DFT results

According to r²SCAN, the (P$_{\mathrm{N}}$ + P$_{\mathrm{N}}$) complex in GaN (charge +2, Cs symmetry, local vibrational mode: the 2nd highest of 4, in a phonon gap) has a share of the mode's kinetic energy (on a P 2.33 Å from the defect's P) of 0.41, a share of the mode's kinetic energy (on the defect's P) of 0.38, a share of the mode's kinetic energy (on a nearby Ga) of 0.07, a share of the mode's kinetic energy (on a Ga 2.25 Å from the defect's P) of 0.06, a share of the mode's kinetic energy (on a Ga 2.26 Å from the defect's P) of 0.03 and an angle of the motion from the c axis (for the defect's P) of 42 degrees.